First-principles data

| Compound | System | Method | Mean atomic volume [Å^3/atom] |
|---|---|---|---|
| L10 PtNi | -1.2% biaxial strain in the (100) plane | HSE | 13.3 |